Ag(111) under 3% of biaxial compression
functional: r²SCAN+rVV10
εd − EF of surface-layer Ag: -4.57 eV